YbBrF in P4/nmm was studied in PBE0, where its cell volume per atom equals 22.2 A^3/atom.

Within r2SCAN+rVV10, F₃O₃PPb₂ in Cc, #9 is found to have a ΔH_f of -2.41 eV/atom.

Within PBE, CsF₇Sb₂ in C2/c, #15 is found to have a magnetization M of 0.00 μ_B/atom.

CuMnNi₃Pt in C2, #5 was studied in r2SCAN, where its largest site-resolved magnetic moment equals 3.71 Bohr magnetons, its spontaneous magnetization equals 0.97 T, its magnitude of the spin polarisation P at the Fermi energy equals 55 % and its energy of the lowest non-ferromagnetic order relative to the ferromagnetic state equals 39 meV per magnetic atom.

Cl₂I₄Rb₂Th in I4/mmm, #139 was studied in r2SCAN+rVV10, where its magnetization M equals 0.00 μ_B/atom.

lithium phosphorodifluoridate in C2/m, #12 was studied in rev-vdW-DF2, where its energy of exfoliation equals 8.0 meV/Å^2.

Ag₂K₂S₄Ti in C222, #21 was studied in r2SCAN+rVV10, where its density equals 3.53 g cm⁻³, its signed distance to the hull of all other phases (positive above) equals -20 meV per atom and its cohesive energy equals 3.95 eV/atom.

Within r2SCAN, AgF₃Mn in Pnma, #62 is found to have a maximum altermagnetic spin splitting of 0.02 eV, an average altermagnetic (AM) splitting of opposite-spin bands of 0.003 eV and an energy by which the lowest altermagnetic ordering is favored over its best non-AM competitor of 13.1 meV per magnetic atom.

AsP₄Y in P2₁/m, #11 was studied in HSE06, where its calculated band gap equals 0.79 eV.

Within PBE, Li2Mn3F12 in C2 is found to have a ΔH_f of -2.52 eV/atom.

Within r2SCAN+rVV10, Bi₂Cs₄Sr in P4₂/mcm, #132 is found to have a density of 5.02 g cm⁻³, a signed distance to the hull of all other phases (positive above) of 7 meV per atom and a cohesive energy of 2.14 eV/atom.

Li2CuAl3 in P63/mmc was studied in PBE, where its density equals 2.67 g cm⁻³, its signed distance to the hull of all other phases (positive above) equals 39 meV per atom, its cohesive energy equals 3.00 eV/atom and its density of states at the Fermi level equals 0.29 per eV per atom.

AuBa₂LiSb₂ in P-6m2, #187 was studied in HSE06, where its calculated minimum vertical gap between the valence and conduction bands equals 0.11 eV.

CoF₆Ru in P312, #149 was studied in PBE, where its cell volume per atom equals 17.2 A^3/atom.

pyrite-type palladium difluoride was studied in r2SCAN, where its ΔH_f equals -1.41 eV/atom. In the lab, it shows a formation enthalpy of -495 kJ/mol (cubic (fluorite-type)).

Within PBE, B₄Os₄Pb in P4₂/n, #86 is found to have a ΔH_f of 0.07 eV/atom.

potassium trichloronickelate(II) in P6₃cm, #185 was studied in r2SCAN+U+rVV10, where its maximum altermagnetic spin splitting equals 0.04 eV and its energy by which the lowest altermagnetic ordering is favored over its best non-AM competitor equals 0.3 meV per magnetic atom.

Within HSEsol, CuPS in Cc, #9 is found to have a ΔH_f of -0.33 eV/atom.

Ti2Nb3Rh3C in P63/mcm was studied in r2SCAN, where its ΔH_f equals -0.56 eV/atom.

Within r2SCAN, Ca2Ni3Ru3B4 in Imm2 is found to have a magnetization M of 0.00 μ_B/atom.

Within r2SCAN+rVV10, Bi₂Eu₄O in I4/mmm, #139 (remark: the magnetic order is undecided) is found to have a magnetization M of 4.00 μ_B/atom.

NbNiB2 in Pnma was studied in PBE, where its density equals 7.12 g cm⁻³, its signed distance to the hull of all other phases (positive above) equals 240 meV per atom, its cohesive energy equals 6.46 eV/atom and its density of states at the Fermi level equals 0.43 per eV per atom.

Ni₂O₆U in P312, #149 was studied in r2SCAN+rVV10, where its density equals 7.90 g cm⁻³ and its cohesive energy equals 5.68 eV/atom.

Within PBE, F₆GaTl₃ in P2₁/c, #14 is found to have a magnetization M of 0.00 μ_B/atom.

Within r2SCAN, RuPSe in P21/c is found to have a signed distance to the hull of all other phases (positive above) of -88 meV per atom.

BiO₆Rb₂Ta in Fm-3m, #225 was studied in r2SCAN, where its calculated band gap equals 0.75 eV.

O₆TaTi₂ in P4₂/mnm, #136 was studied in r2SCAN, where its density equals 6.26 g cm⁻³, its signed distance to the hull of all other phases (positive above) equals -6 meV per atom, its cohesive energy equals 7.03 eV/atom and its density of states at the Fermi level equals 0.16 per eV per atom.

Within r2SCAN, Co₃NiSi₂V₂ in Pn-3m, #224 is found to have a cell volume per atom of 11.2 A^3/atom.

CrO₆SbSn in P4₂nm, #102 was studied in r2SCAN+U, where its largest site-resolved magnetic moment equals 2.45 Bohr magnetons, its spontaneous magnetization equals 0.00 T and its energy of the lowest non-ferromagnetic order relative to the ferromagnetic state equals -1 meV per magnetic atom.

Within r2SCAN, potassium tetrafluorocuprate(II) in Cmce, #64 (bands: r2scan) is found to have a frontier d bandwidth W_d of 0.50 eV, a largest transfer integral within the frontier d-band manifold of 0.071 eV, a number of dimensions spanned by the strong hopping paths of 1 and a frontier d-level spread of 0.00 eV.

BC₄Sc₃ in Immm, #71 was studied in r2SCAN, where its density equals 3.87 g cm⁻³, its signed distance to the hull of all other phases (positive above) equals 322 meV per atom, its cohesive energy equals 6.37 eV/atom and its density of states at the Fermi level equals 0.18 per eV per atom.

Within r2SCAN, YScPt2 in Pmmn is found to have a magnetization M of 0.00 μ_B/atom.